DFT results

formula & symmetry & functional & nearest neighbours (V–Br) [Å] & nearest neighbours (Pu–Br) [Å] & nearest neighbours (K–Br) [Å] \\
\hline
KPuVBr6 & P-31c, trigonal & r2SCAN+U & 2.67 & 2.89 & 3.29 \\